Calculated properties

[binary-encounter-Bethe (BEB) theory on G0W0 levels//ωB97X-D3(BJ)] gaseous CH2FCHF2, name: 1,1,2-trifluoroethane (remark: not checked against measurements): total electron-impact ionization cross section at 15 eV = 0.127 Å², total electron-impact ionization cross section at 20 eV = 1.11 Å², total electron-impact ionization cross section at 30 eV = 3.57 Å², total electron-impact ionization cross section at 50 eV = 6.28 Å², total electron-impact ionization cross section at 70 eV = 7.38 Å², total electron-impact ionization cross section at 100 eV = 7.84 Å²